Computed values

Q: What does MACE-MPA-0+D3(BJ) (machine-learned potential) give for Br substituting for O (next to 1 Cd and 3 Mg) in MgCdZnO3 [P1] (1 in 12)?
A: The substitutional energy is 2.5 eV.

Q: What does r²SCAN give for Ga substituting for Sn in Pb2SnSe2Te [C2/m] (1 in 5)?
A: The substitutional energy is 0.2 eV.

Q: What does optB86b-vdW give for Ta substituting for Nb in HfNbS4 [P-3m1] (1 in 4) (remark: doubtful: it includes the strain energy of another functional's geometry)?
A: The substitutional energy is -0.1 eV.

Task: estimate the PET-OMAD-S (machine-learned potential) result for silicon-site aluminum (Al(Si)) in ordered Ge0.75Si0.25 [No. 166] (sublattice concentration 1/8).
Answer: substitutional energy 0.3 eV

Q: What does PBE+D3(BJ) give for Bi substituting for Nb in WNbS2Se2 [P3m1] (1 in 4)?
A: The substitutional energy is 4.6 eV.

Task: estimate the PBE result for titanium-site tin (Sn(Ti)) in copper titanium sulfide CuTi2S4 [No. 141] (sublattice concentration 1/8) (remark: doubtful: it includes the strain energy of another functional's geometry).
Answer: substitutional energy 3.1 eV

Q: What does r²SCAN+D3(BJ) give for Se substituting for Te (3-fold site) in rhombohedral Sb2Te3 [R-3m] (1 in 21)?
A: The substitutional energy is -0.1 eV.

Q: What does PET-MAD-S 1.6 (machine-learned potential) give for S substituting for N (next to 6 W) in TaW2N3 [P-6m2] (1 in 12)?
A: The substitutional energy is 1.5 eV.